compound & symmetry & case & theory & result \\
\hline
NbOS & Cmmm & - & PET-OMAD-S (machine-learned potential) & volume 15.2 Å³/atom \\
TiVN$_2$ & Pmm2 & +2% equibiaxial strain in (010) & DFT-PBEsol & density of states within about 0.2 eV of the Fermi level 0.812 states/eV per atom; mean Fermi velocity 2.050 10⁵ m/s; energy relative to the unstrained cell 15.06 meV/atom; mean in-plane stress, positive in tension 13.76 GPa \\